Computed values

all-electron r2SCAN ΔSCF on r2SCAN+rVV10 geometries run on gaseous butanol (BuOH), C atom (bonded to 2 H, O and C), isolated molecule finished: core-level C 1s binding-energy shift (relative to C bonded to 4 H in gaseous CH4) = 1.22 eV
PBEsol ΔSCF on r2SCAN geometries run on 4H-silicon carbide, substitutional technetium impurity at the silicon site, 4H polytype, charge -1, on the Si site with 4 C at 1.89 to 1.90 Å, atom: C with 3 Si at 1.86 Å and 1 Tc at 2.02 Å, 2.0 Å from the defect (remark: such values missed their lab check) finished: core-level C 1s binding-energy shift (relative to the same site in the perfect crystal) = -0.69 eV, core-level C 1s binding-energy shift (relative to the mean over C's sites in the perfect crystal) = -0.66 eV
PBEsol ΔSCF on r2SCAN+rVV10 geometries run on OSiMe3- and OH-terminated amorphous SiO₂ (2.1 and 2.1 per nm², respectively), C atom (in C5H8O2; bonded to 2 C and O) of reacted acetylacetone (enol) (turned into C6H11O2 (with CH3 from the slab, on Si)), coverage 0.69 per nm² (remark: not checked against measurements; one small patch, and a learned potential made the glass; the surface is metastable, as it has a lower form; other products may be lower) finished: core-level C 1s binding-energy shift (relative to C bonded to O and 2 C in gaseous Hacac, 1.31, 1.38 and 1.49 Å from its heavy neighbours) = -1.83 eV
r2SCAN ΔSCF on r2SCAN+rVV10 geometries run on hydroxylated monoclinic HfO2(001), with 7.6 bridging OH per nm², C atom (in C8H25N4Sn; bonded to 3 H and N; one of 8 alike) of reacted Sn(NMe2)4 (turned into C8H25N4Sn (with H from the slab, on Hf and O)), coverage 0.95 per nm² (remark: not checked against measurements; other products may be lower) finished: core-level C 1s binding-energy shift (relative to C bonded to 3 H and N in gaseous Sn(NMe2)4) = -0.04 eV, initial-state part of the C 1s shift (relative to C bonded to 3 H and N in gaseous Sn(NMe2)4) = 0.84 eV, final-state (screening) part of the C 1s shift (relative to C bonded to 3 H and N in gaseous Sn(NMe2)4) = -0.88 eV
r2SCAN ΔSCF on r2SCAN+rVV10 geometries run on (0001) surface of β-Si₃N₄ with NH₂ and NH coverages of 6.0 and 6.0 nm⁻², C atom (bonded to 3 H and O; one of 4 alike) of intact adsorbed Ti(OMe)4, coverage 0.67 per nm² (remark: not checked against measurements) finished: core-level C 1s binding-energy shift (relative to C bonded to 3 H and O in gaseous Ti(OMe)4) = -1.31 eV, initial-state part of the C 1s shift (relative to C bonded to 3 H and O in gaseous Ti(OMe)4) = -0.51 eV, final-state (screening) part of the C 1s shift (relative to C bonded to 3 H and O in gaseous Ti(OMe)4) = -0.80 eV
PBEsol ΔSCF on r2SCAN+rVV10 geometries run on clean anatase TiO₂(101), C atom (bonded to 3 H and S) of intact adsorbed MeSH, coverage 0.86 per nm² (remark: not checked against measurements) finished: core-level C 1s binding-energy shift (relative to C bonded to 3 H and S in gaseous MeSH) = -0.60 eV
r2SCAN ΔSCF on r2SCAN+rVV10 geometries run on pristine Co(0001), C atom (bonded to H and 2 N; C-N 1.32 to 1.34 Å) of intact adsorbed 1,2,4-triazole, coverage 1.19 per nm² (remark: not checked against measurements; a charge-transfer final state, so the main line may lie higher) finished: core-level C 1s binding-energy shift (relative to C bonded to H and 2 N in gaseous triazole, 1.32 and 1.34 Å from its heavy neighbours, after adding the adsorbate-free surface's work function) = -1.39 eV, final-state (screening) part of the C 1s shift (relative to C bonded to H and 2 N in gaseous triazole, 1.32 and 1.34 Å from its heavy neighbours, after adding the adsorbate-free surface's work function) = -2.85 eV
r2SCAN ΔSCF on r2SCAN+rVV10 geometries run on clean (101̄0)-oriented AlN surface, C atom (bonded to H and 2 C) of intact adsorbed hexafluoroacetylacetone (enol), coverage 1.08 per nm² (remark: not checked against measurements; at best metastable, as a reacted form is lower) finished: core-level C 1s binding-energy shift (relative to C bonded to H and 2 C in gaseous Hhfac) = -2.15 eV, initial-state part of the C 1s shift (relative to C bonded to H and 2 C in gaseous Hhfac) = -0.63 eV, final-state (screening) part of the C 1s shift (relative to C bonded to H and 2 C in gaseous Hhfac) = -1.52 eV
PBEsol ΔSCF on r2SCAN+rVV10 geometries run on pristine W(110), C atom (bonded to H, 2 C and Ru; one of 4 alike) of intact adsorbed RuCp2, coverage 0.88 per nm² (remark: not checked against measurements; partly dissociated, with a bond stretched by over 18%) finished: core-level C 1s binding-energy shift (relative to C bonded to H, 2 C and Ru in gaseous RuCp2, after adding the adsorbate-free surface's work function) = -0.74 eV
HSE06 ΔSCF on r2SCAN+rVV10 geometries run on hexagonal La₂O₃ with a bare (0001) surface, C atom (bonded to H, N and C; one of 2 alike) of intact adsorbed pyridine, coverage 0.83 per nm² (remark: not checked against measurements; a little less sure, as it converged slowly) finished: core-level C 1s binding-energy shift (relative to C bonded to H, N and C in gaseous pyridine) = -0.22 eV
HSE06 ΔSCF on r2SCAN+rVV10 geometries run on amorphous Ta₂O₅ surface at a coverage of 4.7 OH per nm², C atom (bonded to 2 C and N) of intact adsorbed aniline, coverage 0.79 per nm² (remark: not checked against measurements; one small patch, and a learned potential made the glass; the surface is metastable, as it has a lower form) finished: core-level C 1s binding-energy shift (relative to C bonded to N and 2 C in gaseous aniline) = -0.62 eV
r2SCAN ΔSCF on r2SCAN+rVV10 geometries run on GaN(10-10), with one F on each top Ga and one H on each top N, C atom (in C8H25HfN4; bonded to 3 H and N; one of 8 alike) of reacted Hf(NMe2)4 (turned into C8H25HfN4 (with H from the slab, on F)), coverage 1.01 per nm² (remark: not checked against measurements; other products may be lower) finished: core-level C 1s binding-energy shift (relative to C bonded to 3 H and N in gaseous Hf(NMe2)4, a mean over 8 such atoms) = 0.42 eV, initial-state part of the C 1s shift (relative to C bonded to 3 H and N in gaseous Hf(NMe2)4, a mean over 8 such atoms) = 1.33 eV, final-state (screening) part of the C 1s shift (relative to C bonded to 3 H and N in gaseous Hf(NMe2)4, a mean over 8 such atoms) = -0.91 eV
HSE06 ΔSCF on r2SCAN+rVV10 geometries run on hydroxylated (0001) surface of α-Al₂O₃ with a bridging OH density of 15.3 nm⁻², C atom (in C4H13AlN; bonded to 3 H and C) of the adsorbed product of the step O-H* + AlH3(NEtMe2) → O-AlH2(NEtMe2)* + H2, coverage 0.73 per nm² (remark: not checked against measurements; the product may have lower forms) finished: core-level C 1s binding-energy shift (relative to C bonded to 3 H and C in gaseous AlH3(NEtMe2)) = -1.50 eV
RPBE ΔSCF on r2SCAN+rVV10 geometries run on bare Ir(111), C atom (bonded to H, O and 2 C; one of 4 alike) of intact adsorbed Ti(OiPr)4, coverage 0.63 per nm² (remark: not checked against measurements) finished: core-level C 1s binding-energy shift (relative to C bonded to H, O and 2 C in gaseous Ti(OiPr)4, after adding the adsorbate-free surface's work function) = -0.47 eV
PBEsol ΔSCF on r2SCAN+rVV10 geometries run on 0.25 ML O(hcp)/Ru(0001)-(2×2), C atom (bonded to 2 H, N and C; one of 2 alike) of intact adsorbed HNEt2, coverage 0.99 per nm² (remark: not checked against measurements) finished: core-level C 1s binding-energy shift (relative to C bonded to 2 H, N and C in gaseous HNEt2, after adding the adsorbate-free surface's work function) = -0.60 eV
RPBE ΔSCF on r2SCAN+rVV10 geometries run on bare Pd(111), C atom (in C2H6Al; bonded to 3 H and Al, and to Pd of the surface) of the adsorbed product of the step AlMe3 → AlMe2* + Me*, coverage 0.95 per nm² (remark: not checked against measurements; the product may have lower forms) finished: core-level C 1s binding-energy shift (relative to C bonded to 3 H and Al in gaseous AlMe3, after adding the adsorbate-free surface's work function) = -0.92 eV
r2SCAN ΔSCF on r2SCAN+rVV10 geometries run on bare Ge(100), with buckled dimers (p(2×2)), C atom (in C6H18HfN3; bonded to 3 H and N; C-N 1.45 Å; one of 2 alike) of the adsorbed product of the step Hf(NMe2)3* → Hf(NMe2)2* + NMe2* (earlier: Hf(NMe2)4 dissociates at its bond to NMe2), coverage 0.78 per nm² (remark: not checked against measurements; the product may have lower forms) finished: core-level C 1s binding-energy shift (relative to C bonded to 3 H and N in gaseous Hf(NMe2)4, a mean over 8 such atoms) = -0.41 eV, initial-state part of the C 1s shift (relative to C bonded to 3 H and N in gaseous Hf(NMe2)4, a mean over 8 such atoms) = 1.33 eV, final-state (screening) part of the C 1s shift (relative to C bonded to 3 H and N in gaseous Hf(NMe2)4, a mean over 8 such atoms) = -1.74 eV
PBEsol ΔSCF on r2SCAN+rVV10 geometries run on pristine surface of amorphous InGaZnO₄, C atom (bonded to 3 H and N; one of 6 alike) of intact adsorbed SiH(NMe2)3, coverage 0.86 per nm² (remark: not checked against measurements; one small patch, and a learned potential made the glass; at best metastable, as a reacted form is lower; a bond of the surface opens) finished: core-level C 1s binding-energy shift (relative to C bonded to 3 H and N in gaseous SiH(NMe2)3) = 0.17 eV
HSE06 ΔSCF on r2SCAN+rVV10 geometries run on bare Si(100), with buckled dimers (p(2×2)), C atom (bonded to 3 H and C; one of 2 alike) of intact adsorbed iPrOH, coverage 0.85 per nm² (remark: not checked against measurements) finished: core-level C 1s binding-energy shift (relative to C bonded to 3 H and C in gaseous iPrOH, a mean over 2 such atoms) = -0.12 eV
RPBE ΔSCF on r2SCAN+rVV10 geometries run on pristine Cu(111), C atom (in CH3; bonded to 3 H, and to 3 Cu of the surface) of the adsorbed product of the step AlMe3 → AlMe2* + Me*, coverage 1.14 per nm² (remark: not checked against measurements; the product may have lower forms) finished: core-level C 1s binding-energy shift (relative to C bonded to 3 H and Al in gaseous AlMe3, after adding the adsorbate-free surface's work function) = -1.13 eV
r2SCAN ΔSCF on HSE06 geometries run on SiO₂ on the (0001) and (000-1) surfaces of 4H-SiC, C atom (bonded to 4 Si at 1.86 to 1.93 Å; 2.1 Å from the defect's centre; 6.3 Å into the 4H-SiC from the interface at the Si face (0001) of 4H-SiC) at a Si vacancy (charge -2; 5.8 Å into the 4H-SiC from the interface at the Si face (0001) of 4H-SiC) in a stack (remark: atoms' shifts narrowly missed their lab check; one small model of the interface) finished: core-level C 1s binding-energy shift (relative to the same atom without the defect) = -1.26 eV
r2SCAN ΔSCF on r2SCAN+rVV10 geometries run on hydroxylated (1̄11) surface of monoclinic ZrO₂ with 4.5 bridging OH groups per nm², C atom (bonded to 2 H, C and P) of intact adsorbed BuPO3H2, coverage 0.75 per nm² (remark: not checked against measurements; at best metastable, as a reacted form is lower) finished: core-level C 1s binding-energy shift (relative to C bonded to 2 H, C and P in gaseous BuPO3H2) = -0.85 eV, initial-state part of the C 1s shift (relative to C bonded to 2 H, C and P in gaseous BuPO3H2) = 0.05 eV, final-state (screening) part of the C 1s shift (relative to C bonded to 2 H, C and P in gaseous BuPO3H2) = -0.90 eV
r2SCAN ΔSCF on r2SCAN+rVV10 geometries run on clean (100)-oriented MgO surface, C atom (bonded to 3 F and C; C-F 1.32 to 1.37 Å, C-C 1.54 Å) of intact adsorbed hexafluoroacetylacetone (enol), coverage 0.71 per nm² (remark: not checked against measurements; at best metastable, as a reacted form is lower; a bond of the surface opens; less sure, as electrons probably drifted into a level that the hole pulls down) finished: core-level C 1s binding-energy shift (relative to C bonded to 3 F and C in gaseous Hhfac, 1.32, 1.34, 1.35 and 1.54 Å from its heavy neighbours) = -1.92 eV, final-state (screening) part of the C 1s shift (relative to C bonded to 3 F and C in gaseous Hhfac, 1.32, 1.34, 1.35 and 1.54 Å from its heavy neighbours) = -1.06 eV
RPBE ΔSCF on r2SCAN+rVV10 geometries run on bare CoSi2(111), ending in a Si-Co-Si trilayer, C atom (bonded to H, 2 C and Ni; one of 6 alike) of intact adsorbed NiCp2, coverage 0.91 per nm² (remark: not checked against measurements; partly dissociated, with a bond stretched by over 18%) finished: core-level C 1s binding-energy shift (relative to C bonded to 4 H in gaseous CH4, after adding the adsorbate-free surface's work function) = -1.50 eV